Computed values

DFT (PBEsol) predicts that cubic hafnium oxide (Fm-3m) (under 9 GPa pressure) has a mean electron mass of 0.79 electron masses.